Calculations on FeNi₃P₂ (space group Ibam) with DFT-r2SCAN yield a 3d orbital population per Fe atom (occupied states) of 7.1, an occupied Fe 3d band centre relative to EF of -2.15 eV, a 3d orbital population per Ni atom (occupied states) of 8.9, an occupied Ni 3d band centre relative to EF of -2.32 eV, a 3p orbital population per P atom (occupied states) of 3.7 and an occupied P 3p band centre relative to EF of -5.63 eV.
Calculations on FNa₃Te (space group Pm3̄m) with r2SCAN+SOC yield a spin splitting ΔEVB of 0.00 meV, a valence-band spin-splitting strength αv of 0.00 eV Å, a conduction-band spin splitting of 0.00 meV and a spin-splitting parameter α of the conduction band of 0.00 eV Å.
Calculations on Bi₂O₅Sr₂ (space group Pnma) with r2SCAN shifted to the HSE06 gap yield a refractive index extrapolated to infinite wavelength of 2.06, a clamped-ion dielectric permittivity ε(∞) of 4.25, a n at 589 nm of 2.15, a Δn (long-wavelength limit) of 0.066, a Δn at 589 nm of 0.128 and an Abbe number Vd of 14.
With DFT-r2SCAN, we obtain for Ru₅V₄W (space group P4/mmm) a N(EF) of 0.99 per eV per atom.
With r2SCAN+SOC, we obtain for AlF₆Fe (space group R3̄) a magnetocrystalline anisotropy constant of -0.17 MJ/m³ and a magnetic anisotropy ΔE of -0.10 meV per magnetic atom.
With DFT-r2SCAN, we obtain for BaNiSi3 (space group I4mm) a reflection dip wavelength λ_dip of 610 nm and a R at the reflectance dip of 46 %.
Calculations on AgAl₃Mg₂ (space group P6₃/mmc) with DFT-r2SCAN yield an interband ε2 at 3 eV of 12 and an interband ε2 at 5 eV of 2.4.
Calculations on ordered Rb₂.₅Li₀.₅Bi (space group P6₃/mmc) with r2SCAN+rVV10 yield an abs(CQ) for Bi of 31.4 MHz and a highest Bi NQR frequency of 5.23 MHz.
Calculations on C₂H₇Cl₂MnNO₂ (space group C2/c) with r2SCAN+U+rVV10 yield a shortest N–H distance of 1.02 Å, a shortest H–C distance of 1.09 Å, a shortest C–O distance of 1.26 Å, a shortest Mn–O distance of 2.13 Å, a shortest H–Cl distance of 2.24 Å and a shortest Mn–Cl distance of 2.51 Å.
Calculations on BaO₉Si₃Sn (space group P6̄c2) with DFT-r2SCAN yield a zz component of the Si electric-field-gradient tensor in its principal axis system of 2.74 ×10²¹ V/m² and an asymmetry parameter η of the Si EFG tensor of 0.51.
Calculations on Fr2LiYbCl6 (space group Fm-3m) with r2SCAN+rVV10 yield a shortest Yb–Cl distance of 2.60 Å, a shortest Li–Cl distance of 2.61 Å and a shortest Fr–Cl distance of 3.68 Å.
Calculations on Nb₄Sb₂Si (space group I4/mcm) with DFT-r2SCAN yield a C_abs/V of a small sphere in water (400–700 nm) of 12 μm²/μm³ and a C_abs/V of a small sphere in water (700–1350 nm) of 4.3 μm²/μm³.
With r2SCAN+U, we obtain for F₇LaNi (space group P2₁/c) a 2p orbital population per F atom (occupied states) of 5.5 and a VBM-referenced center of mass of the occupied F 2p partial DOS of -1.52 eV.
With DFT-r2SCAN, we obtain for Cr₆S₈U (space group R3̄) a mean Bader effective charge QB of Cr of 1.14 e, a mean Bader effective charge QB of U of 2.03 e and a mean Bader effective charge QB of S of -1.11 e.
Calculations on Cl₅F₄Pu₄ (space group I4/m) with r2SCAN+U yield a mean Bader effective charge QB of Pu of 1.79 e, a mean Bader effective charge QB of Cl of -0.78 e and a mean Bader effective charge QB of F of -0.82 e.
With DFT-r2SCAN, we obtain for Ba₃CaTa₂O₉ (barium calcium tantalate) (space group P3̄m1) an abs(CQ) for Ta of 364 MHz and a highest Ta NQR frequency of 78.0 MHz.